First-principles data

## InGaZnO4 (amorphous, quench rate = 270 K/ps), O atom (bonded to 3 Ga at 1.85 to 1.98 Å), pristine, quenched model 6
LAK on r2SCAN geometries results
remark: such values missed their lab check; a learned potential made the glass
quadrupole coupling C_Q of ¹⁷O: 4.54 MHz